Simulation summary

According to DFT-PBEsol, chromium diffusion along the Σ5 (310)[001] symmetric tilt grain boundary in fcc gold (remark: the same calculation in r2SCAN missed its lab check) has a relative stability of substitutional Cr (energy above the lowest-energy Cr state there) of 0.00 eV and an energy of the Cr_Au–v_Au pair above the most favourable Cr configuration there of 0.19 eV.